{"formula": "monoclinic CsTlF2", "sg": "C2/m, monoclinic", "xc": "HSE06", "calculated smallest valence-to-conduction band gap at the same k-point [eV]": 4.914}
{"formula": "orthorhombic BeZnSe2(010) surface", "sg": "Pmc21, orthorhombic", "case": "19.8 Å thick film", "xc": "HSE06", "calculated smallest valence-to-conduction band gap at the same k-point [eV]": 3.386}
{"formula": "monoclinic CdZn3S2Se2(010) surface", "sg": "Cm, monoclinic", "case": "9.9 Å thick film", "xc": "HSE06", "calculated smallest valence-to-conduction band gap at the same k-point [eV]": 2.849}
{"formula": "orthorhombic ordered Si0.5Ge0.5O2(010) surface", "sg": "Cmmm, orthorhombic", "case": "6.1 Å thick film", "xc": "PBEsol", "calculated smallest valence-to-conduction band gap at the same k-point [eV]": 2.500}